At the PET-OMat-S (machine-learned potential) level, L12 Ni3Pt shows an E_form of -0.1 eV per atom. At the MACE-MPA-0 (machine-learned potential) level, K2SeBr3Cl3 (R-3m) (2 + 2 superlattice) shows an E_form of -1.1 eV per atom. According to AM05, NaAgAu2O2 (Cmme) (SL with (m, n) = (1, 1)) has an E_form of -0.3 eV per atom. According to MACE-MPA-0 (machine-learned potential), BaEuCoAgAs2 (Pmm2) (SL with (m, n) = (1, 1)) has an E_form of -0.6 eV per atom. At the PBE level, Zn4SeSTe2 (P3m1) (SL with (m, n) = (2, 2)) shows an E_form of -0.6 eV per atom. According to MACE-MPA-0 (machine-learned potential), Al3P2As (Cm) has an E_form of -0.6 eV per atom. At the PBEsol level, Sn2STe (R-3m) shows an E_form of -0.4 eV per atom. At the r2SCAN level, Ba2ZrTiO6 (Pmm2) shows an E_form of -3.5 eV per atom. According to PBE, TiMoSiGe (P3m1) (SL with (m, n) = (3, 3)) has an E_form of -0.3 eV per atom. According to WC, NiPdGeSi (Pm) (SL with (m, n) = (2, 2)) has an E_form of -0.4 eV per atom. At the LDA level, CuAgPdSn (Pm) (SL with (m, n) = (1, 1)) (remark: doubtful: it includes the strain energy of another functional's geometry) shows an E_form of -0.2 eV per atom. At the PBE+D3(BJ) level, a two-dimensional structure of Bi2Se3 shows an E_form of -0.3 eV per atom.